| crystal | theory | result |
|---|---|---|
| CH$_{3}$CCH adsorbed on the Rh (111) facet | rev-vdW-DF2 | shortest C–Rh bond length between adsorbate and surface 2.00 Å; r(C–H) within the adsorbate 1.10 Å; r$_{max}$(C–C), adsorbate-internal bonds 1.50 Å |
| CH$_{3}$CH$_{2}$CH$_{2}$C(ads) on RhAl(110) with Al/Rh termination | rev-vdW-DF2 | shortest C–Rh bond length between adsorbate and surface 1.96 Å; r$_{max}$(C–C), adsorbate-internal bonds 1.54 Å |
| CH3NC adsorbed on Si-terminated MnP-type RhSi(011) (axes b < a < c) | rev-vdW-DF2 | shortest C–Rh bond length between adsorbate and surface 2.02 Å; shortest C–Si bond length between adsorbate and surface 2.38 Å; shortest N–Si bond length between adsorbate and surface 1.90 Å; longest C-N bond length in the adsorbate 1.46 Å; r(C–H) within the adsorbate 1.10 Å |